Calculated properties

Within DFT (LDA), Ba3B2Hf3O12 [#189] (remark: doubtful) is found to have a hole eff. mass (directional harmonic avg.) of 2.658 m_0.
Within r²SCAN+D4, Cs3KAu2AsP [Pm] is found to have a hole eff. mass (directional harmonic avg.) of 1.342 m_0.
Within DFT (PBEsol), copper gallium sulfide [#166] is found to have a hole eff. mass (directional harmonic avg.) of 0.603 m_0, a shear modulus (VRH average) of 19.64 GPa, a VRH Young's modulus of 54.30 GPa, a second-order elastic constant C11 of 102.8 GPa and a second-order elastic constant C12 of 37.15 GPa. As measured, CuGaS2 (chalcopyrite, I-42d) has a hole mass of 0.69 m_e.
Ba3OSe2 [#164] was studied in MS0, where its hole eff. mass (directional harmonic avg.) equals 0.626 m_0.
Within PBEsol+D3, MgGeN2 [R-3m] is found to have a hole eff. mass (directional harmonic avg.) of 0.687 m_0, a shear modulus (VRH average) of 159.2 GPa, a VRH Young's modulus of 373.9 GPa, a second-order elastic constant C11 of 449.9 GPa and a second-order elastic constant C12 of 103.7 GPa.
Within rev-vdW-DF2, ordered PTeSe0.5S0.5 [#2] is found to have a hole eff. mass (directional harmonic avg.) of 0.364 m_0, a shear modulus (VRH average) of 12.08 GPa, a VRH Young's modulus of 29.44 GPa, a Poisson's ratio νH in the Hill approximation of 0.219 and a vL (polycrystal) of 2.760 km s⁻¹.
GeBi2S4 [#166] was studied in DFT (LDA), where its hole eff. mass (directional harmonic avg.) equals 0.142 m_0.
CdB2PbO6 [#148] was studied in LDA+U, where its hole eff. mass (directional harmonic avg.) equals 1.494 m_0.
Within DFT (PBEsol), Ba2TlInSb2 [Cm] is found to have a hole eff. mass (directional harmonic avg.) of 0.350 m_0, a shear modulus (VRH average) of 17.83 GPa, a VRH Young's modulus of 45.12 GPa, a maximum phonon frequency at Γ (simulation cell) of 130.3 cm⁻¹, an energy of mixing ΔE_mix (reference states: BaTlSb and BaInSb, both in space group P63mc) of 0.948 meV atom⁻¹ and a Poisson's ratio νH in the Hill approximation of 0.265.
Within DFT (PBEsol), ordered NaBr0.75I0.25 [#221] is found to have a hole eff. mass (directional harmonic avg.) of 0.875 m_0, a shear modulus (VRH average) of 10.95 GPa, a VRH Young's modulus of 27.77 GPa, a second-order elastic constant C11 of 42.34 GPa, a second-order elastic constant C12 of 8.73 GPa and a second-order elastic constant C44 of 8.17 GPa.
Within DFT (PBEsol), Be8Se7O [P3m1] is found to have a hole eff. mass (directional harmonic avg.) of 0.451 m_0, a shear modulus (VRH average) of 56.38 GPa, a VRH Young's modulus of 139.0 GPa, a maximum phonon frequency at Γ (simulation cell) of 610.4 cm⁻¹, an energy of mixing ΔE_mix (reference states: BeO and BeSe, both in space group P63mc) of 126.3 meV atom⁻¹ and a Poisson's ratio νH in the Hill approximation of 0.233.
Ca3Sc4O9 [R3] was studied in DFT (r2SCAN) (remark: doubtful), where its hole eff. mass (directional harmonic avg.) equals 1.365 m_0.